Relaxed structures from a DFT study of a free-standing 0.97 nm diameter [10-10] nanowire of WC (P-6m2); 36 atoms per repeat

They can include metastable forms, forms that only their symmetry keeps from distorting, and reference structures, such as a clean host or a free molecule. Many lattices were held, and may come from another functional.

A wire (18 C and 18 W atoms, spin-polarized), relaxed in r2SCAN:
36
Lattice="5.0513 0 0 0 20.5 0 0 -10.25 17.7535" pbc="T F F"
W 4.893 2.364 5.436
W 4.892 7.891 5.438
C 3.413 3.718 5.527
W 4.937 5.124 5.465
C 3.417 6.53 5.527
C 0.898 1.183 6.574
C 0.902 9.07 6.572
W 2.568 2.263 6.831
C 0.799 3.705 6.801
W 2.489 5.125 6.806
C 0.801 6.544 6.797
W 2.568 7.986 6.829
C 3.334 1.121 8.281
W 0.001 2.215 8.26
C 3.34 3.726 8.311
W 5.02 5.125 8.302
C 3.34 6.523 8.307
W 0.001 8.035 8.256
C 3.333 9.127 8.283
C 0.827 3.712 9.741
W 2.523 5.125 9.747
C 0.829 6.541 9.737
C 0.799 1.12 9.792
W 2.514 2.238 9.758
W 2.509 8.01 9.756
C 0.795 9.134 9.794
W 0.105 2.281 11.233
C 3.408 3.699 11.215
W 0.017 5.125 11.221
C 3.403 6.555 11.199
W 0.101 7.971 11.228
W 2.53 2.413 12.489
C 0.998 3.673 12.501
C 0.998 6.578 12.492
W 2.544 7.823 12.499
W 2.449 5.128 12.557
